Crystal & Space group & Case & Method & Remark & Result \\
\hline
Mo$_2$VSc & P2/m & +1.5% (010) biaxial strain & DFT-LDA & - & density of states within about 0.2 eV of the Fermi level 1.002 states/eV per atom; mean Fermi velocity 3.779 10⁵ m/s \\
Al$_2$PtRh & P4/mmm & - & DFT (PBEsol) & - & density of states within about 0.2 eV of the Fermi level 0.412 states/eV per atom; mean Fermi velocity 5.800 10⁵ m/s \\
iron monosilicide & P6$_3$/mmc & starting from the wurtzite structure & TPSS & - & density of states within about 0.2 eV of the Fermi level 0.886 states/eV per atom; mean Fermi velocity 3.392 10⁵ m/s; spin polarisation near the Fermi level -53.05 %; largest spin moment on one atom 1.720 μB \\
TaHf2N3 & Cm & - & r2SCAN meta-GGA & - & density of states within about 0.2 eV of the Fermi level 0.445 states/eV per atom \\
Ge$_2$BiGaTe$_5$ & R3m & constrained to the Ge$_2$BiSbTe$_5$ lattice & rev-vdW-DF2 & - & density of states within about 0.2 eV of the Fermi level 0.313 states/eV per atom \\
tantalum nitride & P6$_3$/mmc & - & LAK & - & density of states within about 0.2 eV of the Fermi level 0.237 states/eV per atom \\
FeCdMg$_2$O$_4$ & P4/mmm & - & DFT (PBEsol) & - & density of states within about 0.2 eV of the Fermi level 0.393 states/eV per atom; spin polarisation near the Fermi level -71.23 %; largest spin moment on one atom 2.869 μB \\
LaPd2Ge2 & I4/mmm & -4.5% uniaxial strain along [001] & optB88-vdW & - & density of states within about 0.2 eV of the Fermi level 0.482 states/eV per atom; energy relative to the unstrained cell 9.869 meV/atom; uniaxial stress, positive in tension -3.529 GPa \\
MoZrSe$_2$Te$_2$ & P3m1 & constrained to the WMoSe$_2$Te$_2$ lattice & PBE+D3(BJ) & - & density of states within about 0.2 eV of the Fermi level 0.574 states/eV per atom \\
high-temperature tetragonal lanthanum cuprate & - & [001] axis strained uniaxially by -1% & DFT-LDA & - & density of states within about 0.2 eV of the Fermi level 0.178 states/eV per atom \\
AlZr$_2$ & I4/mcm & +1.6% (001) biaxial strain & DFT (PBE) & - & density of states within about 0.2 eV of the Fermi level 1.067 states/eV per atom \\
AgIn & C2/m & +1.5% biaxial strain in the (001) plane & DFT-LDA & - & density of states within about 0.2 eV of the Fermi level 0.319 states/eV per atom; mean Fermi velocity 11.99 10⁵ m/s; mean in-plane stress, positive in tension 1.341 GPa \\
Co2NiAl & Pmmm & - & WC & - & density of states within about 0.2 eV of the Fermi level 1.218 states/eV per atom; mean Fermi velocity 2.058 10⁵ m/s; spin polarisation near the Fermi level -64.96 %; largest spin moment on one atom 1.036 μB \\
NiMnSe$_2$ & P$\bar{3}$m1 & - & DFT (PBEsol) & - & density of states within about 0.2 eV of the Fermi level 0.472 states/eV per atom; mean Fermi velocity 3.667 10⁵ m/s; spin polarisation near the Fermi level 29.57 %; largest spin moment on one atom 3.457 μB \\
Cu$_3$Co$_3$Mg$_2$C$_2$ & P$\bar{4}$m2 & - & WC & - & density of states within about 0.2 eV of the Fermi level 0.604 states/eV per atom \\
SiGe & P6$_3$/mmc & - & PBE+SOC & - & density of states within about 0.2 eV of the Fermi level 0.367 states/eV per atom; mean Fermi velocity 11.35 10⁵ m/s; energy relative to the Imm2 structure 320.8 meV/atom \\
WZr$_2$Hf$_2$C$_5$ & R$\bar{3}$m & +1% (0001) biaxial strain & DFT (PBE) & - & density of states within about 0.2 eV of the Fermi level 0.230 states/eV per atom \\
PbSi$_3$C$_2$Ge$_2$ & Amm2 & under 10 GPa pressure & DFT (PBEsol) & - & density of states within about 0.2 eV of the Fermi level 0.228 states/eV per atom \\
NbTaP$_2$ & P$\bar{6}$m2 & +2.25% (0001) biaxial strain & TPSS & doubtful & density of states within about 0.2 eV of the Fermi level 0.189 states/eV per atom \\
Al$_3$CuPtIr & P4mm & - & DFT (PBEsol) & - & density of states within about 0.2 eV of the Fermi level 0.317 states/eV per atom \\
Sr2HfTaO6 & I4/m & - & r2SCAN meta-GGA & - & density of states within about 0.2 eV of the Fermi level 0.217 states/eV per atom \\
SnGeSe$_4$ & - & 2D form, constrained to the SnGeS$_4$ lattice & DFT (PBEsol) & - & density of states within about 0.2 eV of the Fermi level 0.245 states/eV per atom \\
TiPt$_4$Si$_3$ & Pm & -1.6% (010) biaxial strain & DFT (PBE) & - & density of states within about 0.2 eV of the Fermi level 0.376 states/eV per atom \\
PdNi$_2$Co & P3m1 & constrained to the CoNi$_2$Cu lattice & r2SCAN meta-GGA & - & density of states within about 0.2 eV of the Fermi level 1.077 states/eV per atom; mean Fermi velocity 3.289 10⁵ m/s; spin polarisation near the Fermi level -72.95 %; largest spin moment on one atom 1.956 μB \\
Sn2Cd2S3Te & - & sheet & rev-vdW-DF2 & - & density of states within about 0.2 eV of the Fermi level 0.201 states/eV per atom \\
hexagonal close-packed niobium & - & - & LDA+SOC & - & density of states within about 0.2 eV of the Fermi level 1.419 states/eV per atom \\
InAuSTe & R3m & - & optB86b-vdW & - & density of states within about 0.2 eV of the Fermi level 0.083 states/eV per atom \\
Nb$_2$HfCN$_2$ & P3m1 & -1.5% (0001) biaxial strain & BLYP & - & density of states within about 0.2 eV of the Fermi level 0.472 states/eV per atom; energy relative to the unstrained cell 5.500 meV/atom; mean in-plane stress, positive in tension -5.283 GPa \\
HfSi$_3$C$_2$Ge$_2$ & P3m1 & - & DFT (PBE) & - & density of states within about 0.2 eV of the Fermi level 0.331 states/eV per atom \\
Ru$_3$Pt$_2$ & I4/mmm & - & DFT (PBE) & - & density of states within about 0.2 eV of the Fermi level 1.147 states/eV per atom \\
SnIn$_2$Ag & R3m & - & DFT (PBEsol) & - & density of states within about 0.2 eV of the Fermi level 0.426 states/eV per atom \\
WTa$_2$CN$_2$ & Amm2 & +3% strain along [010], no Poisson relaxation & r2SCAN+rVV10 & - & density of states within about 0.2 eV of the Fermi level 0.134 states/eV per atom; energy relative to the unstrained cell 17.29 meV/atom; uniaxial stress, positive in tension 16.15 GPa \\